Relaxed structures from a DFT study of an ordered monolayer of the thiol C4H10S (R-SH → RS* + ½ H2, R = butyl) on bare TiC(100)

They can include metastable forms, forms that only their symmetry keeps from distorting, and reference structures, such as a clean host or a free molecule. Many lattices were held, and may come from another functional. Learned potentials proposed many of the starting structures, and made any amorphous part.

A slab (12 C, 9 H, 1 S and 8 Ti atoms), relaxed in rev-vdW-DF2 with the first 8 atoms held:
30
Lattice="-0.8474 4.2368 0 -4.2368 -0.8474 0 0 0 30" pbc="T T F"
Ti -2.118 -0.424 1
C 0 0 1
C -2.542 1.695 1
Ti -0.424 2.118 1
C -2.118 -0.424 3.16
Ti 0 0 3.16
Ti -2.542 1.695 3.16
C -0.424 2.118 3.16
C -0.005 0.005 5.326
C -2.549 1.698 5.325
Ti -0.427 2.121 5.287
Ti -2.959 3.808 5.274
Ti -0.018 0.031 7.378
Ti -2.576 1.701 7.376
C -0.427 2.123 7.48
C -2.145 -0.407 7.604
S -2.348 3.39 9.256
H -3.294 0.647 9.961
C -2.693 -0.117 10.484
H -4.21 3.295 10.776
H -1.313 1.305 11.325
C -1.937 0.461 11.671
H -2.091 3.938 12.082
H -3.57 1.692 12.364
C -2.888 0.927 12.778
H -3.531 0.081 13.08
H -1.536 2.345 13.751
C -2.175 1.484 14.01
H -1.529 0.722 14.475
H -2.898 1.819 14.771

A slab (12 C, 9 H, 1 S and 8 Ti atoms), relaxed in rev-vdW-DF2 with the first 8 atoms held:
30
Lattice="-0.8474 4.2368 0 -4.2368 -0.8474 0 0 0 30" pbc="T T F"
Ti -2.118 -0.424 1
C 0 0 1
C -2.542 1.695 1
Ti -0.424 2.118 1
C -2.118 -0.424 3.16
Ti 0 0 3.16
Ti -2.542 1.695 3.16
C -0.424 2.118 3.16
Ti -2.126 -0.42 5.275
Ti -4.657 1.269 5.287
C -2.535 1.691 5.327
C -5.079 3.384 5.326
Ti -2.507 1.69 7.378
Ti -5.066 3.36 7.379
C -4.655 1.269 7.48
C -2.94 3.795 7.607
S -2.751 -0.026 9.259
H -1.581 3.031 9.963
C -2.49 3.364 10.494
H -3.046 2.469 10.821
H -0.679 0.879 11.293
C -1.324 0.056 11.656
H -2.253 0.529 12.029
H -4.818 2.197 12.42
C -1.485 3.55 12.806
H -2.154 2.743 13.159
H -3.797 0.157 13.675
C -0.261 0.211 13.984
H -1.149 0.702 14.413
H -4.863 3.02 14.787

A slab (28 C, 18 H, 2 S and 20 Ti atoms), relaxed in rev-vdW-DF2 with the first 20 atoms held:
68
Lattice="5.9315 3.3894 0 -3.3894 5.9315 0 0 0 30" pbc="T T F"
C 0 0 1
Ti -0.424 2.118 1
C 1.695 2.542 1
Ti 3.813 2.966 1
C -0.847 4.237 1
Ti 1.271 4.66 1
C 3.389 5.084 1
Ti -1.271 6.355 1
C 0.847 6.779 1
Ti 2.966 7.202 1
Ti 0 0 3.16
C -0.424 2.118 3.16
Ti 1.695 2.542 3.16
C 3.813 2.966 3.16
Ti -0.847 4.237 3.16
C 1.271 4.66 3.16
Ti 3.389 5.084 3.16
C -1.271 6.355 3.16
Ti 0.847 6.779 3.16
C 2.966 7.202 3.16
Ti -0.437 2.124 5.276
C 1.7 2.549 5.315
Ti 3.814 2.984 5.294
C -0.852 4.23 5.311
Ti 1.284 4.654 5.277
C 3.389 5.084 5.327
Ti -1.271 6.355 5.268
C 0.848 6.782 5.328
Ti 2.967 7.185 5.293
C 2.541 9.316 5.328
Ti -0.8 4.246 7.348
Ti 0.053 0.055 7.356
Ti 1.645 2.533 7.352
Ti 0.794 6.723 7.353
C -0.401 2.124 7.507
C 1.247 4.655 7.514
Ti 3.39 5.084 7.478
C -1.273 6.354 7.491
C 3.804 2.941 7.581
C 2.966 7.228 7.576
S 4.066 3.487 9.266
S 2.769 6.684 9.269
H -0.913 4.21 9.701
H 1.797 2.994 9.947
H -0.542 7.463 10.069
C 2.778 2.61 10.291
C -1.862 4.167 10.271
H -2.21 5.201 10.436
H -1.182 2.426 11.341
C -1.614 3.418 11.573
C 2.986 2.899 11.774
H 1.757 8.741 11.801
H 2.934 3.99 11.957
H 0.274 4.4 11.95
H 3.359 6.624 12.095
H 0.96 7.19 12.083
H 2.137 2.454 12.327
C 0.907 8.268 12.327
C -0.669 4.197 12.493
H -1.113 5.186 12.716
H 0.075 2.468 13.596
C 4.44 2.543 13.833
C -0.373 3.456 13.796
H 4.414 3.615 14.091
H 2 8.063 14.21
H -1.295 3.289 14.375
H 0.327 4.019 14.433
H 0.23 7.982 14.381

A slab (28 C, 18 H, 2 S and 20 Ti atoms), relaxed in rev-vdW-DF2 with the first 20 atoms held:
68
Lattice="0 11.0156 0 -4.2368 -0.8474 0 0 0 30" pbc="T T F"
Ti -2.118 -0.424 1
C 0 0 1
C -2.542 1.695 1
Ti -0.424 2.118 1
Ti -2.966 3.813 1
C -0.847 4.237 1
C -3.39 5.931 1
Ti -1.271 6.355 1
Ti -3.813 8.05 1
C -1.695 8.474 1
C -2.118 -0.424 3.16
Ti 0 0 3.16
Ti -2.542 1.695 3.16
C -0.424 2.118 3.16
C -2.966 3.813 3.16
Ti -0.847 4.237 3.16
Ti -3.39 5.931 3.16
C -1.271 6.355 3.16
C -3.813 8.05 3.16
Ti -1.695 8.474 3.16
C -2.541 1.686 5.326
Ti -0.434 2.115 5.283
Ti -2.958 3.819 5.301
C -0.841 4.24 5.342
C -3.388 5.929 5.341
Ti -1.266 6.378 5.28
Ti -3.818 8.041 5.285
C -1.696 8.46 5.308
Ti -2.125 10.587 5.272
C -0.005 11.013 5.313
Ti -2.531 1.658 7.369
Ti -0.814 4.229 7.397
Ti -3.375 5.905 7.394
Ti -1.734 8.521 7.395
Ti -4.236 10.101 7.356
C -0.4 2.079 7.549
C -2.958 3.808 7.486
C -3.807 8.072 7.47
C -2.125 10.567 7.497
C -1.279 6.339 7.685
S -0.967 2.433 9.218
S -0.908 7.155 9.267
H -3.099 0.537 9.833
H -0.618 10.586 10.192
C -4.033 0.723 10.387
H -2.296 4.443 10.4
H -2.972 6.787 10.444
C -1.927 6.538 10.686
C -0.355 0.292 10.993
H -0.698 4.806 11.076
C -1.766 5.095 11.116
H -3.834 1.479 11.167
H -2.691 9.514 11.368
H -1.291 0.516 11.535
H -1.587 7.226 11.481
C -3.578 9.823 11.95
H -0.238 8.691 12.015
H -2.542 2.709 12.294
C -2.311 4.863 12.53
H -3.388 5.113 12.552
H -3.229 -0.429 12.671
C -4.139 8.626 12.714
C -2.098 3.426 13.005
H -1.023 3.192 13.078
H -1.821 5.563 13.234
H -0.765 9.761 13.336
H -3.379 8.178 13.375
H -2.549 3.248 13.994

A slab (28 C, 18 H, 2 S and 20 Ti atoms), relaxed in rev-vdW-DF2 with the first 20 atoms held:
68
Lattice="5.9315 3.3894 0 -3.3894 5.9315 0 0 0 30" pbc="T T F"
C 0 0 1
Ti -0.424 2.118 1
C 1.695 2.542 1
Ti 3.813 2.966 1
C -0.847 4.237 1
Ti 1.271 4.66 1
C 3.389 5.084 1
Ti -1.271 6.355 1
C 0.847 6.779 1
Ti 2.966 7.202 1
Ti 0 0 3.16
C -0.424 2.118 3.16
Ti 1.695 2.542 3.16
C 3.813 2.966 3.16
Ti -0.847 4.237 3.16
C 1.271 4.66 3.16
Ti 3.389 5.084 3.16
C -1.271 6.355 3.16
Ti 0.847 6.779 3.16
C 2.966 7.202 3.16
Ti -0.429 2.116 5.279
C 1.702 2.542 5.315
Ti 3.811 2.973 5.286
C -0.85 4.231 5.309
Ti 1.281 4.654 5.276
C 3.391 5.074 5.322
Ti -1.269 6.359 5.274
C 0.849 6.787 5.337
Ti 2.958 7.218 5.295
C 2.542 9.315 5.328
Ti -0.794 4.237 7.344
Ti 0.067 0.045 7.399
Ti 1.652 2.529 7.365
Ti 3.383 5.079 7.39
Ti 0.808 6.703 7.383
C -0.399 2.113 7.499
C 1.253 4.655 7.474
C -1.255 6.343 7.503
C 3.013 7.173 7.546
C 3.806 2.937 7.685
S 2.625 7.646 9.214
S 3.626 3.612 9.344
H 1.217 2.946 9.58
H -0.975 4.605 9.897
C 2.136 2.91 10.201
H 2.373 1.858 10.44
C -1.863 4.154 10.381
H -1.661 3.098 10.629
H 1.662 4.791 11.134
H -2.622 5.991 11.201
C 1.9 3.757 11.451
C -2.309 4.998 11.576
H 3.982 4.139 11.942
H 0.998 3.371 11.961
H 2.717 7.933 12.024
H -0.343 5.64 12.198
C 3.067 3.777 12.444
C -1.243 5.19 12.654
H 3.288 2.742 12.767
H -0.932 4.208 13.055
H 1.344 1.139 13.409
H 2.573 5.697 13.35
C 2.769 4.655 13.659
C -1.745 6.08 13.791
H 1.878 4.299 14.202
H -2.623 5.635 14.286
H 3.613 4.668 14.366
H -0.969 6.237 14.556

A slab (16 C, 9 H, 1 S and 12 Ti atoms), relaxed in rev-vdW-DF2 with the first 12 atoms held:
38
Lattice="-3.3894 5.9315 0 -4.2368 -0.8474 0 0 0 30" pbc="T T F"
Ti -2.118 -0.424 1
C 0 0 1
Ti -4.66 1.271 1
C -2.542 1.695 1
C -5.084 3.389 1
Ti -2.966 3.813 1
C -2.118 -0.424 3.16
Ti 0 0 3.16
C -4.66 1.271 3.16
Ti -2.542 1.695 3.16
Ti -5.084 3.389 3.16
C -2.966 3.813 3.16
C -4.239 -0.842 5.333
Ti -4.659 1.269 5.282
C -2.544 1.691 5.319
C -5.092 3.398 5.315
Ti -2.972 3.819 5.287
Ti -5.497 5.503 5.286
Ti -4.246 -0.817 7.389
Ti -2.564 1.755 7.375
Ti -5.107 3.337 7.388
C -4.672 1.295 7.495
C -2.965 3.798 7.475
C -2.14 -0.399 7.624
S -4.843 5.071 9.237
H -3.018 1.919 9.745
H -1.328 1.804 10.299
H -3.509 -0.378 10.418
C -2.47 -0.027 10.533
C -2.361 1.489 10.536
H -3.248 4.06 11.084
H -5.447 5.478 11.466
H -5.842 3.062 11.731
C -2.789 2.09 11.881
C -2.654 3.61 11.897
H -3.832 1.796 12.101
H -2.168 1.648 12.683
H -2.987 4.042 12.855

A slab (16 C, 9 H, 1 S and 12 Ti atoms), relaxed in rev-vdW-DF2 with the first 12 atoms held:
38
Lattice="-3.3894 5.9315 0 -4.2368 -0.8474 0 0 0 30" pbc="T T F"
Ti -2.118 -0.424 1
C 0 0 1
Ti -4.66 1.271 1
C -2.542 1.695 1
C -5.084 3.389 1
Ti -2.966 3.813 1
C -2.118 -0.424 3.16
Ti 0 0 3.16
C -4.66 1.271 3.16
Ti -2.542 1.695 3.16
Ti -5.084 3.389 3.16
C -2.966 3.813 3.16
Ti -2.129 -0.42 5.286
Ti -4.655 1.265 5.287
C -2.535 1.686 5.315
C -5.083 3.393 5.32
Ti -2.967 3.815 5.281
C -3.388 5.926 5.333
Ti -2.52 1.746 7.387
Ti -5.065 3.329 7.375
Ti -3.381 5.902 7.39
C -4.661 1.286 7.474
C -2.955 3.789 7.495
C -5.486 5.483 7.626
S -2.785 0.008 9.239
H -4.619 3.145 9.748
H -6.314 3.276 10.278
H -4.119 5.441 10.412
C -5.282 3.581 10.53
C -5.16 5.096 10.53
H -4.389 0.994 11.135
H -2.176 -0.408 11.465
H -1.84 2.022 11.641
C -5.041 1.458 11.893
C -4.884 2.976 11.881
H -3.841 3.255 12.123
H -5.515 3.426 12.67
H -4.795 1.028 12.877

A slab (16 C, 9 H, 1 S and 12 Ti atoms), relaxed in rev-vdW-DF2 with the first 12 atoms held:
38
Lattice="-3.3894 5.9315 0 -4.2368 -0.8474 0 0 0 30" pbc="T T F"
Ti -2.118 -0.424 1
C 0 0 1
Ti -4.66 1.271 1
C -2.542 1.695 1
C -5.084 3.389 1
Ti -2.966 3.813 1
C -2.118 -0.424 3.16
Ti 0 0 3.16
C -4.66 1.271 3.16
Ti -2.542 1.695 3.16
Ti -5.084 3.389 3.16
C -2.966 3.813 3.16
C -4.237 -0.841 5.333
Ti -4.661 1.269 5.282
C -2.539 1.69 5.324
C -5.081 3.4 5.31
Ti -2.961 3.818 5.287
Ti -5.515 5.499 5.285
Ti -4.243 -0.815 7.378
Ti -2.547 1.758 7.38
Ti -5.044 3.35 7.39
C -4.656 1.295 7.503
C -2.967 3.798 7.464
C -2.107 -0.392 7.635
S -5.909 4.786 9.228
H -3.096 2.176 9.951
H -0.661 0.018 10.249
H -1.367 2.323 10.312
C -5.019 5.598 10.637
C -2.353 2.128 10.774
H -2.671 4.211 11.34
H -4.831 4.724 11.279
C -2.358 0.745 11.419
H -3.393 0.431 11.652
C -2.665 3.214 11.8
H -3.65 3.049 12.271
H -1.843 0.816 12.399
H -1.912 3.214 12.607
